Computed values

Q: What does G0W0@r2SCAN (with r2SCAN's spin-orbit coupling added) give for HgMoTe2 (P6_3/mmc)?
A: The theoretical G0W0+SOC direct band gap is 1.11 eV and the smallest vertical gap minus band gap by single-shot GW including spin-orbit effects is 0.14 eV.

Q: What does G0W0@r2SCAN (with r2SCAN's spin-orbit coupling added) give for Zn2InAsTe2 (Imm2)?
A: The theoretical G0W0+SOC direct band gap is 1.49 eV and the smallest vertical gap minus band gap by single-shot GW including spin-orbit effects is 0.00 eV.

Task: estimate the G0W0@r2SCAN (with r2SCAN's spin-orbit coupling added) result for Li2(NH3)Te (P3m1).
Answer: theoretical G0W0+SOC direct band gap 4.28 eV and smallest vertical gap minus band gap by single-shot GW including spin-orbit effects 0.00 eV

Q: What does G0W0@r2SCAN (with r2SCAN's spin-orbit coupling added) give for Mg4Se3S (Pm-3m)?
A: The theoretical G0W0+SOC direct band gap is 3.63 eV and the smallest vertical gap minus band gap by single-shot GW including spin-orbit effects is 0.00 eV.

Q: What does G0W0@r2SCAN (with r2SCAN's spin-orbit coupling added) give for Sr2CdS3 (Pnma)?
A: The theoretical G0W0+SOC direct band gap is 3.87 eV and the smallest vertical gap minus band gap by single-shot GW including spin-orbit effects is 0.00 eV.

Task: estimate the G0W0@r2SCAN (with r2SCAN's spin-orbit coupling added) result for Zn24Se6S17 (Pm).
Answer: theoretical G0W0+SOC direct band gap 2.89 eV and smallest vertical gap minus band gap by single-shot GW including spin-orbit effects 0.00 eV

Task: estimate the G0W0@r2SCAN (with r2SCAN's spin-orbit coupling added) result for Ba2HfSiO6 (Fm-3m).
Answer: theoretical G0W0+SOC direct band gap 6.27 eV and smallest vertical gap minus band gap by single-shot GW including spin-orbit effects 0.00 eV

Q: What does G0W0@r2SCAN (with r2SCAN's spin-orbit coupling added) give for InAlO3 (C2/m)?
A: The theoretical G0W0+SOC direct band gap is 5.32 eV and the smallest vertical gap minus band gap by single-shot GW including spin-orbit effects is 0.12 eV.

Task: estimate the G0W0@r2SCAN (with r2SCAN's spin-orbit coupling added) result for Y2O2Te (P-3m1).
Answer: theoretical G0W0+SOC direct band gap 1.82 eV and smallest vertical gap minus band gap by single-shot GW including spin-orbit effects 0.10 eV

Q: What does G0W0@r2SCAN (with r2SCAN's spin-orbit coupling added) give for Sr3Ga2Ge4O14 (P321)?
A: The theoretical G0W0+SOC direct band gap is 5.60 eV and the smallest vertical gap minus band gap by single-shot GW including spin-orbit effects is 0.17 eV.

Q: What does G0W0@r2SCAN (with r2SCAN's spin-orbit coupling added) give for Zn2Pd2W3MoS16 (Cmm2)?
A: The theoretical G0W0+SOC direct band gap is 2.41 eV and the smallest vertical gap minus band gap by single-shot GW including spin-orbit effects is 0.18 eV.

Q: What does G0W0@r2SCAN (with r2SCAN's spin-orbit coupling added) give for Na3(OH)Te (R3m)?
A: The theoretical G0W0+SOC direct band gap is 4.19 eV and the smallest vertical gap minus band gap by single-shot GW including spin-orbit effects is 0.00 eV.

Task: estimate the G0W0@r2SCAN (with r2SCAN's spin-orbit coupling added) result for AlGeSe (R-3m).
Answer: theoretical G0W0+SOC direct band gap 1.30 eV and smallest vertical gap minus band gap by single-shot GW including spin-orbit effects 0.34 eV

Q: What does G0W0@r2SCAN (with r2SCAN's spin-orbit coupling added) give for LaV3O9 (P21/m)?
A: The theoretical G0W0+SOC direct band gap is 4.71 eV and the smallest vertical gap minus band gap by single-shot GW including spin-orbit effects is 0.03 eV.

Q: What does G0W0@r2SCAN (with r2SCAN's spin-orbit coupling added) give for LiGaAl2As2Se2 (P-4m2)?
A: The theoretical G0W0+SOC direct band gap is 2.82 eV and the smallest vertical gap minus band gap by single-shot GW including spin-orbit effects is 0.00 eV.

Q: What does G0W0@r2SCAN (with r2SCAN's spin-orbit coupling added) give for Li2SnO3 (C2/c)?
A: The theoretical G0W0+SOC direct band gap is 5.47 eV and the smallest vertical gap minus band gap by single-shot GW including spin-orbit effects is 0.08 eV.

Task: estimate the G0W0@r2SCAN (with r2SCAN's spin-orbit coupling added) result for CrTa2Re2O15 (P-1).
Answer: theoretical G0W0+SOC direct band gap 2.60 eV and smallest vertical gap minus band gap by single-shot GW including spin-orbit effects 0.04 eV

Q: What does G0W0@r2SCAN (with r2SCAN's spin-orbit coupling added) give for cubic perovskite cesium calcium hydride?
A: The theoretical G0W0+SOC direct band gap is 5.83 eV and the smallest vertical gap minus band gap by single-shot GW including spin-orbit effects is 0.00 eV.

Task: estimate the G0W0@r2SCAN (with r2SCAN's spin-orbit coupling added) result for Cd2O(O2) (P2_1/c).
Answer: theoretical G0W0+SOC direct band gap 2.15 eV and smallest vertical gap minus band gap by single-shot GW including spin-orbit effects 0.18 eV

Q: What does G0W0@r2SCAN (with r2SCAN's spin-orbit coupling added) give for Na2CdTe2 (Ibam)?
A: The theoretical G0W0+SOC direct band gap is 2.60 eV and the smallest vertical gap minus band gap by single-shot GW including spin-orbit effects is 0.00 eV.